First-principles data

Within DFT (r2SCAN), the (11-20) surface of CaAgF3 (space group R3c) (11.9 Å film) is found to have an electron affinity (EA) of 3.31 eV.
The (100) surface of orthorhombic Pb2SeTe (space group Pmn21) (9.1 Å slab) was studied in TM, where its electron affinity (EA) equals 3.71 eV.
The (100) surface of tetragonal sodium chromium oxide Na2CrO4 (space group I-42m) (11.0 Å slab) was studied in DFT (r2SCAN), where its electron affinity (EA) equals 3.83 eV.
Within vdW-DF-cx, the (11-20) surface of hexagonal lutetium scandium oxide LuScO3 (space group P63/mmc) (7.0 Å slab) is found to have an electron affinity (EA) of 1.71 eV.
Within HSE12, Te_{Se} in a sheet of Th2S2SeH2 (site fraction 1/4) is found to have an electron affinity (EA) of 3.97 eV.
The (100) surface of tetragonal CdBaAsF (space group P4/nmm) (10.9 Å slab) was studied in hybrid DFT (HSE06), where its electron affinity (EA) equals 2.48 eV.
Within HISS, the (010) surface of monoclinic silver manganese chromium sulfide Ag2MnCr2S6 (space group C2/m) (5.1 Å slab) (remark: doubtful: the result may owe much to the strain of another method's geometry) is found to have an electron affinity (EA) of 5.33 eV.
Within r2SCAN+D3(BJ), a two-dimensional crystal of rhombohedral Sb2SSe2 (space group R3m) (1 layer thick) (remark: doubtful) is found to have an electron affinity (EA) of 5.06 eV.